Relaxed structures from a DFT study of Ti(C6H6)2 adsorbed on Si-terminated C54-TiSi2(111) precovered with 1.7 C6H6 per nm²

They can include metastable forms and reference structures, such as a clean host or a free molecule. Learned potentials proposed many of the starting structures, and made any amorphous part.

A slab (C30H30Si64Ti33), relaxed in rev-vdW-DF2 with the first 40 atoms held:
157
Lattice="13.9682 0 0 -5.9337 13.0041 0 0 0 27.5" pbc="T T F"
Si 10.981 0.555 6
Si 1.509 2.181 6
Si 6.006 3.806 6
Si 10.502 5.432 6
Si 1.03 7.057 6
Si 5.526 8.683 6
Si -3.946 10.308 6
Si 0.551 11.934 6
Si 8.08 1.548 6.934
Si -1.392 3.174 6.934
Si 3.104 4.799 6.934
Si 7.601 6.425 6.934
Si -1.871 8.05 6.934
Si 2.625 9.676 6.934
Si 7.122 11.301 6.934
Si -2.35 12.927 6.934
Ti 13.449 0.798 7.256
Ti 3.977 2.423 7.256
Ti 8.473 4.049 7.256
Ti -0.999 5.674 7.256
Ti 3.498 7.3 7.256
Ti 7.994 8.925 7.256
Ti -1.478 10.551 7.256
Ti 3.019 12.176 7.256
Ti 6.051 0.165 8.19
Ti 10.548 1.791 8.19
Ti 1.076 3.416 8.19
Ti 5.572 5.042 8.19
Ti 10.068 6.667 8.19
Ti 0.597 8.293 8.19
Ti 5.093 9.918 8.19
Ti -4.379 11.544 8.19
Si 1.948 1.04 8.512
Si 6.445 2.666 8.512
Si 10.941 4.291 8.512
Si 1.469 5.917 8.512
Si 5.965 7.542 8.512
Si -3.506 9.168 8.512
Si 0.99 10.793 8.512
Si 5.486 12.419 8.512
Si 8.509 0.45 9.454
Si 12.997 2.077 9.457
Si 3.529 3.702 9.456
Si 8.025 5.327 9.453
Si -1.444 6.955 9.454
Si 3.05 8.58 9.455
Si 7.552 10.207 9.453
Si -1.921 11.83 9.458
Si 4.337 1.292 9.736
Si 8.828 2.914 9.722
Si -0.643 4.544 9.725
Si 3.855 6.17 9.728
Si 8.354 7.792 9.737
Si -1.116 9.42 9.743
Si 3.378 11.046 9.736
Si 7.868 12.677 9.736
Si 10.426 5.538 10.531
Si 0.958 7.17 10.535
Si 5.465 8.792 10.544
Si -4.004 10.416 10.546
Si 0.483 12.041 10.538
Si 10.929 0.66 10.623
Si 1.434 2.288 10.561
Si 5.935 3.907 10.554
Ti 6.819 1.523 11.122
Ti 11.31 3.157 11.113
Ti 1.842 4.782 11.126
Ti 6.337 6.396 11.126
Ti -3.138 8.02 11.139
Ti 1.363 9.652 11.137
Ti 5.859 11.278 11.121
Ti -3.611 12.906 11.127
Ti 13.351 0.924 11.925
Ti 3.887 2.55 11.902
Ti 8.4 4.165 11.896
Ti -1.076 5.808 11.889
Ti 3.412 7.42 11.901
Ti 7.908 9.058 11.898
Ti -1.555 10.683 11.909
Ti 2.95 12.298 11.907
Si 9.251 1.806 12.201
Si -0.261 3.465 12.239
Si 4.23 5.078 12.247
Si 8.254 11.591 12.221
Si 4.709 0.215 12.264
Si 8.692 6.714 12.267
Si -0.764 8.343 12.287
Si 3.755 9.953 12.251
Si 1.602 2.045 12.93
Si 6.109 3.683 12.919
Si 10.593 5.404 12.89
Si 1.114 6.95 12.894
Si 5.619 8.51 12.895
Si -3.851 10.18 12.906
Si 0.655 11.827 12.898
Si 11.073 0.381 13.093
H 11.357 3.038 14.075
H 6.128 11.037 14.065
H 9.212 2.317 15.104
C 11.349 2.72 15.117
C 6.063 11.365 15.103
H 3.909 11.076 15.182
H 8.192 11.787 15.229
H -0.473 2.976 15.334
H 3.969 1.56 15.535
H 6.443 1.777 15.664
C 10.128 2.301 15.7
H 2.065 4.12 15.686
H 4.346 5.107 15.659
C 4.798 11.376 15.742
C 4.58 0.689 15.785
C 12.567 2.69 15.832
C 3.477 5.747 15.839
C 7.242 11.777 15.767
Ti 11.64 0.53 15.946
C 5.969 0.811 15.861
C 2.197 5.191 15.86
H 7.457 8.838 15.943
H -3.044 12.354 15.906
H 6.874 6.412 16.021
C 3.647 7.12 16.027
H 4.647 7.56 15.999
C 8.244 8.085 16.034
H -4.132 9.544 16.04
C -1.958 12.452 15.994
H 0.079 5.58 16.068
C 1.084 6.01 16.067
C 7.919 6.728 16.081
C 9.582 8.482 16.085
C 0.82 12.696 16.146
H 8.675 4.709 16.221
C 8.928 5.771 16.191
C 10.267 6.167 16.239
C -3.374 7.524 16.179
H -2.326 7.833 16.193
C 2.536 7.939 16.237
H 1.909 12.786 16.171
H 11.055 5.414 16.315
C 1.255 7.386 16.259
C -1.176 11.333 16.287
H 0.382 8.026 16.407
H 2.674 9.014 16.37
H -1.648 10.36 16.44
C 0.213 11.456 16.366
H 0.826 10.577 16.579
C 10.118 1.879 17.049
C 4.717 11.785 17.092
C 7.164 12.186 17.119
C 12.564 2.259 17.178
H 9.188 1.574 17.528
H 3.761 11.795 17.615
H 8.06 12.487 17.66
C 11.33 1.897 17.791
H -0.482 2.241 17.757
C 5.907 12.148 17.784
H 11.319 1.611 18.84
H 5.851 12.421 18.835

A slab (C30H30Si64Ti33), relaxed in rev-vdW-DF2 with the first 40 atoms held:
157
Lattice="13.9682 0 0 -5.9337 13.0041 0 0 0 27.5" pbc="T T F"
Si 10.981 0.555 6
Si 1.509 2.181 6
Si 6.006 3.806 6
Si 10.502 5.432 6
Si 1.03 7.057 6
Si 5.526 8.683 6
Si -3.946 10.308 6
Si 0.551 11.934 6
Si 8.08 1.548 6.934
Si -1.392 3.174 6.934
Si 3.104 4.799 6.934
Si 7.601 6.425 6.934
Si -1.871 8.05 6.934
Si 2.625 9.676 6.934
Si 7.122 11.301 6.934
Si -2.35 12.927 6.934
Ti 13.449 0.798 7.256
Ti 3.977 2.423 7.256
Ti 8.473 4.049 7.256
Ti -0.999 5.674 7.256
Ti 3.498 7.3 7.256
Ti 7.994 8.925 7.256
Ti -1.478 10.551 7.256
Ti 3.019 12.176 7.256
Ti 6.051 0.165 8.19
Ti 10.548 1.791 8.19
Ti 1.076 3.416 8.19
Ti 5.572 5.042 8.19
Ti 10.068 6.667 8.19
Ti 0.597 8.293 8.19
Ti 5.093 9.918 8.19
Ti -4.379 11.544 8.19
Si 1.948 1.04 8.512
Si 6.445 2.666 8.512
Si 10.941 4.291 8.512
Si 1.469 5.917 8.512
Si 5.965 7.542 8.512
Si -3.506 9.168 8.512
Si 0.99 10.793 8.512
Si 5.486 12.419 8.512
Si 8.51 0.454 9.453
Si 13.005 2.077 9.458
Si 3.533 3.701 9.454
Si 8.022 5.328 9.456
Si -1.446 6.954 9.456
Si 3.049 8.579 9.454
Si 7.549 10.207 9.454
Si -1.925 11.832 9.455
Si 4.337 1.293 9.736
Si 8.826 2.925 9.736
Si -0.639 4.543 9.736
Si 3.852 6.165 9.722
Si 8.349 7.795 9.723
Si -1.12 9.422 9.729
Si 3.379 11.044 9.737
Si 7.877 12.671 9.744
Si 10.922 0.664 10.547
Si 1.441 2.288 10.539
Si 5.45 8.789 10.531
Si -4.017 10.422 10.533
Si 0.489 12.043 10.543
Si 5.953 3.912 10.624
Si 10.428 5.54 10.56
Si 0.959 7.159 10.554
Ti 6.817 1.526 11.122
Ti 11.316 3.154 11.126
Ti 1.844 4.775 11.122
Ti 6.335 6.408 11.113
Ti -3.133 8.035 11.125
Ti 1.362 9.648 11.127
Ti 5.855 11.272 11.138
Ti -3.613 12.904 11.138
Ti 13.371 0.932 11.909
Ti 3.909 2.547 11.906
Ti 8.377 4.175 11.924
Ti -1.088 5.803 11.901
Ti 3.425 7.418 11.895
Ti 7.917 9.061 11.887
Ti -1.563 10.673 11.901
Ti 2.933 12.31 11.898
Si 9.214 1.839 12.221
Si 4.275 5.06 12.206
Si 8.734 6.718 12.232
Si -0.746 8.332 12.249
Si 4.712 0.203 12.254
Si -0.266 3.467 12.264
Si 3.716 9.966 12.268
Si 8.228 11.595 12.288
Si 11.076 0.425 12.908
Si 1.614 2.078 12.899
Si 10.594 5.296 12.929
Si 1.133 6.939 12.917
Si 5.618 8.658 12.889
Si -3.862 10.203 12.891
Si 0.643 11.766 12.895
Si 6.098 3.643 13.095
H 7.08 1.292 14.069
H 6.437 6.307 14.061
C 7.024 1.626 15.105
H 4.291 5.613 15.106
C 6.431 5.996 15.104
H 4.866 1.377 15.192
H 9.159 2.015 15.221
H 8.581 6.235 15.306
H -1.125 4.823 15.54
C 5.761 1.664 15.749
H 1.335 5.157 15.671
C 5.21 5.591 15.696
H -3.035 7.455 15.72
H -0.722 8.366 15.683
C 8.212 2.023 15.763
C -0.474 3.982 15.787
C 7.654 5.958 15.811
H 11.869 2.565 15.905
Ti 6.705 3.807 15.94
C 0.908 4.169 15.863
C -2.868 8.524 15.878
C -1.569 9.036 15.851
C -1.019 2.713 15.994
H 1.869 9.693 16.006
C -1.355 10.406 16.018
H -0.341 10.813 15.987
C 3.245 11.36 16.046
H 2.461 12.117 15.963
C 1.745 3.087 16.143
H 8.996 8.985 16.073
C -3.954 9.383 16.069
C 2.914 10.004 16.073
C 4.585 11.751 16.106
H 4.842 12.813 16.078
H 2.829 3.227 16.167
H 3.66 7.98 16.189
C 3.919 9.041 16.173
C 5.26 9.431 16.231
C -3.738 10.755 16.239
C 5.592 10.787 16.191
H 6.642 11.092 16.215
C -2.439 11.264 16.213
C -0.185 1.632 16.283
H 6.044 8.674 16.301
H -2.265 12.337 16.33
H 13.357 0.637 16.432
C 1.197 1.819 16.36
H -4.588 11.427 16.374
H 1.851 0.97 16.57
C 5.206 5.177 17.047
C 5.692 2.082 17.097
C 8.145 2.441 17.112
C 7.656 5.531 17.158
H 4.276 4.885 17.535
H 4.737 2.111 17.622
H 9.049 2.729 17.649
H 8.583 5.506 17.731
C 6.89 2.426 17.783
C 6.423 5.185 17.781
H 6.843 2.705 18.833
H 6.415 4.904 18.832

A slab (C30H30Si64Ti33), relaxed in rev-vdW-DF2 with the first 40 atoms held:
157
Lattice="13.9682 0 0 -5.9337 13.0041 0 0 0 27.5" pbc="T T F"
Si 10.981 0.555 6
Si 1.509 2.181 6
Si 6.006 3.806 6
Si 10.502 5.432 6
Si 1.03 7.057 6
Si 5.526 8.683 6
Si -3.946 10.308 6
Si 0.551 11.934 6
Si 8.08 1.548 6.934
Si -1.392 3.174 6.934
Si 3.104 4.799 6.934
Si 7.601 6.425 6.934
Si -1.871 8.05 6.934
Si 2.625 9.676 6.934
Si 7.122 11.301 6.934
Si -2.35 12.927 6.934
Ti 13.449 0.798 7.256
Ti 3.977 2.423 7.256
Ti 8.473 4.049 7.256
Ti -0.999 5.674 7.256
Ti 3.498 7.3 7.256
Ti 7.994 8.925 7.256
Ti -1.478 10.551 7.256
Ti 3.019 12.176 7.256
Ti 6.051 0.165 8.19
Ti 10.548 1.791 8.19
Ti 1.076 3.416 8.19
Ti 5.572 5.042 8.19
Ti 10.068 6.667 8.19
Ti 0.597 8.293 8.19
Ti 5.093 9.918 8.19
Ti -4.379 11.544 8.19
Si 1.948 1.04 8.512
Si 6.445 2.666 8.512
Si 10.941 4.291 8.512
Si 1.469 5.917 8.512
Si 5.965 7.542 8.512
Si -3.506 9.168 8.512
Si 0.99 10.793 8.512
Si 5.486 12.419 8.512
Si 8.51 0.455 9.451
Si 13.007 2.078 9.457
Si 3.532 3.7 9.454
Si 8.021 5.329 9.455
Si -1.446 6.954 9.456
Si 3.051 8.577 9.455
Si 7.549 10.207 9.454
Si -1.926 11.832 9.455
Si 4.336 1.294 9.736
Si 8.825 2.926 9.733
Si -0.638 4.543 9.736
Si 3.854 6.164 9.723
Si 8.35 7.796 9.724
Si -1.119 9.421 9.729
Si 3.377 11.043 9.733
Si 7.878 12.672 9.743
Si 10.924 0.663 10.543
Si 1.443 2.287 10.545
Si 5.454 8.789 10.538
Si -4.018 10.422 10.531
Si 0.488 12.042 10.542
Si 5.954 3.912 10.628
Si 10.427 5.54 10.562
Si 0.96 7.158 10.552
Ti 6.816 1.524 11.117
Ti 11.316 3.153 11.126
Ti 1.846 4.775 11.125
Ti 6.336 6.408 11.113
Ti -3.133 8.034 11.126
Ti 1.363 9.647 11.127
Ti 5.856 11.274 11.137
Ti -3.612 12.902 11.138
Ti 13.372 0.932 11.908
Ti 3.908 2.542 11.91
Ti 8.374 4.175 11.925
Ti -1.088 5.802 11.901
Ti 3.429 7.414 11.9
Ti 7.916 9.061 11.889
Ti -1.563 10.671 11.901
Ti 2.935 12.308 11.892
Si 9.211 1.84 12.204
Si 4.285 5.051 12.206
Si 8.734 6.718 12.235
Si 4.714 0.199 12.254
Si -0.265 3.466 12.262
Si -0.748 8.332 12.253
Si 3.724 9.963 12.258
Si 8.227 11.595 12.288
Si 11.075 0.437 12.9
Si 1.613 2.075 12.909
Si 10.594 5.296 12.931
Si 1.134 6.942 12.915
Si 5.62 8.647 12.902
Si -3.862 10.204 12.888
Si 0.645 11.758 12.891
Si 6.102 3.608 13.102
H 7.152 1.247 14.05
H 6.427 6.269 14.072
C 7.12 1.575 15.09
H 9.25 2.005 15.147
H 4.304 5.504 15.111
C 6.434 5.939 15.109
H 4.971 1.276 15.24
H 8.575 6.238 15.313
H -0.491 5.274 15.421
H 3.018 11.932 15.35
H 5.485 12.108 15.647
C 8.318 1.995 15.714
H 11.766 3.499 15.738
C -0.185 4.273 15.735
H 1.919 4.757 15.746
C 5.226 5.491 15.697
C 3.588 11.075 15.719
C 5.876 1.584 15.769
C 7.657 5.929 15.815
H -2.706 7.524 15.754
H -0.551 8.764 15.764
H 1.859 9.786 15.833
C -1.146 3.275 15.918
Ti 6.772 3.749 15.926
C 1.167 3.983 15.922
C -2.701 8.608 15.892
C -1.492 9.306 15.891
C 4.969 11.177 15.895
H 9.113 8.76 16.012
C -3.906 9.302 16.031
C 2.936 9.872 15.996
C -1.484 10.696 16.034
H -0.539 11.243 16.026
C -3.899 10.694 16.172
C -2.688 11.389 16.174
C -0.755 1.991 16.299
C 1.559 2.695 16.297
H -4.843 11.237 16.259
H -2.683 12.478 16.265
H 12.462 1.209 16.437
H 2.62 2.465 16.422
C 5.697 10.079 16.356
C 0.597 1.7 16.492
C 3.663 8.775 16.462
H 6.78 10.155 16.483
C 5.044 8.879 16.646
H 3.154 7.832 16.674
H 0.901 0.693 16.782
C 5.234 5.061 17.043
H 5.614 8.021 17.005
C 5.839 1.997 17.119
C 8.282 2.418 17.061
C 7.672 5.491 17.159
H 4.313 4.734 17.527
H 9.194 2.727 17.57
H 4.901 2.006 17.673
H 8.599 5.488 17.731
C 7.047 2.375 17.768
C 6.45 5.101 17.778
H 7.024 2.654 18.819
H 6.451 4.811 18.826

A slab (C30H30Si64Ti33, net moment 0.1 μB), relaxed in rev-vdW-DF2 with the first 40 atoms held:
157
Lattice="13.9682 0 0 -5.9337 13.0041 0 0 0 27.5" pbc="T T F"
Si 10.981 0.555 6
Si 1.509 2.181 6
Si 6.006 3.806 6
Si 10.502 5.432 6
Si 1.03 7.057 6
Si 5.526 8.683 6
Si -3.946 10.308 6
Si 0.551 11.934 6
Si 8.08 1.548 6.934
Si -1.392 3.174 6.934
Si 3.104 4.799 6.934
Si 7.601 6.425 6.934
Si -1.871 8.05 6.934
Si 2.625 9.676 6.934
Si 7.122 11.301 6.934
Si -2.35 12.927 6.934
Ti 13.449 0.798 7.256
Ti 3.977 2.423 7.256
Ti 8.473 4.049 7.256
Ti -0.999 5.674 7.256
Ti 3.498 7.3 7.256
Ti 7.994 8.925 7.256
Ti -1.478 10.551 7.256
Ti 3.019 12.176 7.256
Ti 6.051 0.165 8.19
Ti 10.548 1.791 8.19
Ti 1.076 3.416 8.19
Ti 5.572 5.042 8.19
Ti 10.068 6.667 8.19
Ti 0.597 8.293 8.19
Ti 5.093 9.918 8.19
Ti -4.379 11.544 8.19
Si 1.948 1.04 8.512
Si 6.445 2.666 8.512
Si 10.941 4.291 8.512
Si 1.469 5.917 8.512
Si 5.965 7.542 8.512
Si -3.506 9.168 8.512
Si 0.99 10.793 8.512
Si 5.486 12.419 8.512
Si 8.507 0.449 9.456
Si 12.996 2.079 9.456
Si 3.528 3.703 9.454
Si 8.027 5.327 9.456
Si -1.444 6.958 9.454
Si 3.051 8.578 9.453
Si 7.553 10.207 9.454
Si -1.921 11.832 9.457
Si 4.336 1.292 9.735
Si 8.831 2.912 9.722
Si -0.643 4.547 9.726
Si 3.858 6.169 9.734
Si 8.355 7.791 9.741
Si -1.117 9.421 9.74
Si 3.377 11.047 9.736
Si 7.867 12.678 9.734
Si 5.928 3.907 10.532
Si 10.432 5.54 10.53
Si 0.963 7.168 10.535
Si 5.465 8.793 10.543
Si 0.482 12.04 10.55
Si 10.926 0.66 10.625
Si 1.436 2.288 10.559
Si -4.003 10.416 10.553
Ti 6.819 1.528 11.125
Ti 11.31 3.156 11.114
Ti 1.844 4.781 11.127
Ti 6.336 6.392 11.13
Ti -3.136 8.022 11.139
Ti 1.364 9.652 11.135
Ti 5.859 11.28 11.12
Ti -3.611 12.907 11.126
Ti 13.352 0.922 11.923
Ti 3.887 2.557 11.899
Ti 8.406 4.167 11.891
Ti -1.068 5.811 11.897
Ti 3.412 7.427 11.896
Ti 7.906 9.057 11.902
Ti -1.559 10.687 11.904
Ti 2.948 12.298 11.909
Si 9.249 1.809 12.215
Si -0.257 3.463 12.228
Si 8.255 11.59 12.218
Si 4.708 0.218 12.261
Si 4.208 5.096 12.282
Si 8.687 6.718 12.278
Si -0.755 8.343 12.261
Si 3.757 9.955 12.252
Si 1.603 2.041 12.927
Si 6.104 3.733 12.882
Si 10.589 5.389 12.883
Si 1.123 6.958 12.896
Si 5.617 8.497 12.897
Si -3.852 10.174 12.917
Si 0.653 11.829 12.915
Si 11.075 0.394 13.097
H 11.486 3.056 14.072
H 6.067 11.033 14.061
H 9.336 2.424 15.141
C 11.484 2.743 15.115
C 6.026 11.368 15.098
H 3.861 11.169 15.202
H 8.174 11.689 15.207
H 6.817 2.043 15.255
H 4.336 2.195 15.318
H -0.326 2.913 15.291
H -1.145 9.689 15.376
H -2.775 7.817 15.52
C 6.234 1.249 15.731
C 10.259 2.373 15.722
C -1.72 7.637 15.741
C -0.804 8.689 15.653
C 4.841 1.332 15.76
C 12.714 2.661 15.806
H 1.273 9.27 15.789
C 4.768 11.434 15.751
C 7.228 11.724 15.751
Ti 11.703 0.544 15.944
C 0.552 8.454 15.892
H -1.992 5.525 16.129
C -1.282 6.353 16.074
C 5.679 6.709 16.144
H 4.601 6.872 16.085
H 6.153 8.819 16.149
H 7.969 0.056 16.209
H 5.507 4.555 16.165
C 7.567 5.203 16.241
C 6.188 5.409 16.181
C 0.991 7.17 16.226
C 7.93 7.594 16.223
C 6.55 7.802 16.171
H 8.609 8.45 16.229
C 6.88 0.132 16.266
C 4.091 0.297 16.322
H 2.999 0.355 16.319
H 7.968 4.188 16.271
C 0.073 6.121 16.321
H 9.517 6.127 16.299
C 8.438 6.294 16.258
H 2.053 6.985 16.404
H 0.417 5.116 16.573
C 0.196 12.108 16.843
C -1.199 12.19 16.868
C 10.258 1.957 17.073
C 4.72 11.845 17.102
C 7.181 12.139 17.102
C 12.719 2.232 17.153
H 0.694 11.231 17.261
H -1.783 11.378 17.306
H 9.325 1.691 17.57
H 3.77 11.895 17.634
H 8.095 12.4 17.634
H -0.317 2.176 17.714
C 11.484 1.926 17.791
C 5.931 12.155 17.781
H 11.48 1.643 18.841
H 5.897 12.431 18.833

A slab (C30H30Si64Ti33), relaxed in rev-vdW-DF2 with the first 40 atoms held:
157
Lattice="13.9682 0 0 -5.9337 13.0041 0 0 0 27.5" pbc="T T F"
Si 10.981 0.555 6
Si 1.509 2.181 6
Si 6.006 3.806 6
Si 10.502 5.432 6
Si 1.03 7.057 6
Si 5.526 8.683 6
Si -3.946 10.308 6
Si 0.551 11.934 6
Si 8.08 1.548 6.934
Si -1.392 3.174 6.934
Si 3.104 4.799 6.934
Si 7.601 6.425 6.934
Si -1.871 8.05 6.934
Si 2.625 9.676 6.934
Si 7.122 11.301 6.934
Si -2.35 12.927 6.934
Ti 13.449 0.798 7.256
Ti 3.977 2.423 7.256
Ti 8.473 4.049 7.256
Ti -0.999 5.674 7.256
Ti 3.498 7.3 7.256
Ti 7.994 8.925 7.256
Ti -1.478 10.551 7.256
Ti 3.019 12.176 7.256
Ti 6.051 0.165 8.19
Ti 10.548 1.791 8.19
Ti 1.076 3.416 8.19
Ti 5.572 5.042 8.19
Ti 10.068 6.667 8.19
Ti 0.597 8.293 8.19
Ti 5.093 9.918 8.19
Ti -4.379 11.544 8.19
Si 1.948 1.04 8.512
Si 6.445 2.666 8.512
Si 10.941 4.291 8.512
Si 1.469 5.917 8.512
Si 5.965 7.542 8.512
Si -3.506 9.168 8.512
Si 0.99 10.793 8.512
Si 5.486 12.419 8.512
Si 8.506 0.454 9.459
Si 13.002 2.08 9.457
Si 3.531 3.703 9.454
Si 8.029 5.331 9.456
Si -1.448 6.957 9.456
Si 3.052 8.58 9.454
Si 7.548 10.207 9.454
Si -1.925 11.833 9.458
Si 4.336 1.292 9.737
Si 8.833 2.92 9.74
Si -0.639 4.545 9.735
Si 3.856 6.169 9.733
Si 8.351 7.795 9.738
Si -1.121 9.422 9.736
Si 3.375 11.047 9.734
Si 7.876 12.674 9.74
Si 10.917 0.664 10.541
Si 1.445 2.288 10.54
Si 5.935 3.918 10.525
Si 10.432 5.542 10.544
Si 0.962 7.166 10.548
Si 5.461 8.792 10.548
Si -4.021 10.421 10.533
Si 0.482 12.044 10.546
Ti 6.813 1.53 11.137
Ti 11.314 3.155 11.141
Ti 1.839 4.775 11.129
Ti 6.334 6.398 11.13
Ti -3.137 8.033 11.138
Ti 1.363 9.657 11.131
Ti 5.858 11.281 11.128
Ti -3.614 12.903 11.141
Ti 13.372 0.937 11.905
Ti 3.893 2.56 11.895
Ti 8.386 4.194 11.905
Ti -1.079 5.813 11.895
Ti 3.412 7.433 11.889
Ti 7.896 9.063 11.897
Ti -1.565 10.687 11.908
Ti 2.944 12.313 11.903
Si 4.691 0.222 12.28
Si 9.178 1.854 12.269
Si -0.274 3.472 12.262
Si 4.202 5.099 12.278
Si 8.703 6.732 12.278
Si -0.75 8.344 12.25
Si 3.752 9.97 12.251
Si 8.227 11.598 12.285
Si 11.068 0.489 12.9
Si 1.603 2.092 12.903
Si 6.081 3.713 12.879
Si 10.593 5.352 12.902
Si 1.125 6.945 12.91
Si 5.606 8.54 12.914
Si -3.868 10.198 12.89
Si 0.648 11.844 12.904
H 5.799 11.133 14.549
H 2.335 9.333 14.642
H 3.54 7.246 15.309
H -0.764 5.117 15.417
H 11.787 3.071 15.474
H 7.051 9.177 15.455
C 5.835 10.972 15.627
C -1.122 3.009 15.74
C -0.325 4.156 15.7
H -0.424 8.7 15.718
C 2.54 9.141 15.696
H 8.54 6.146 15.796
H -2.504 7.33 15.846
H 9.323 3.792 15.946
C 7.813 5.338 15.914
H 6.103 6.661 15.872
C -2.559 8.418 15.929
C -1.395 9.185 15.85
C -1.473 10.578 15.935
H -0.565 11.18 15.858
C 8.254 4.015 15.994
C 1.037 4.072 15.998
H 1.66 4.97 15.951
C 6.447 5.627 15.956
H 12.791 0.878 16.105
C -0.56 1.778 16.085
C 7.329 2.976 16.114
C 5.522 4.587 16.075
H 4.45 4.804 16.08
C 3.227 7.954 16.08
C -3.796 9.046 16.097
C 6.542 9.851 16.147
C -2.709 11.205 16.1
H -2.765 12.296 16.142
H 4.549 12.671 16.091
H 7.672 1.939 16.151
H 5.237 2.447 16.222
C 5.962 3.261 16.152
H 9.26 8.447 16.151
C -3.873 10.44 16.184
C 1.6 2.84 16.34
H -4.845 10.923 16.306
C 0.8 1.695 16.388
H 1.693 11.034 16.369
C 5.125 11.841 16.502
H 2.667 2.771 16.567
H 1.239 0.73 16.654
C 2.172 10.104 16.677
Ti 4.387 9.747 16.885
C 3.543 7.723 17.45
C 6.546 9.593 17.548
H 4.099 6.833 17.744
H 7.062 8.719 17.945
C 5.139 11.596 17.908
C 2.469 9.868 18.051
C 3.156 8.679 18.436
C 5.85 10.473 18.429
H 4.591 12.253 18.582
H 2.194 10.606 18.803
H 3.407 8.511 19.482
H 5.839 10.273 19.499
